Computed values

Crystal, Space group, Case, Theory, V/N [Å3/atom]
Sc2Mn2Ga2C, "C2/m, monoclinic", at 10 GPa, DFT-LDA, 13.0